When the Al_Ga–O_i center in indium gallium zinc oxide in P2/m, #10 (Ga and Zn ordered in rows, charge 0, on the O site with 1 Ga at 1.94 Å and 3 In at 2.21 to 2.23 Å, atom: O with 1 O at 1.45 Å, 1 Al at 1.83 Å and 1 In at 2.19 Å, part of the defect) is calculated with PBEsol ΔSCF on r2SCAN geometries (remark: such values missed their lab check), the O 1s BE shift referenced to the mean over O sites in the pristine host is 1.63 eV.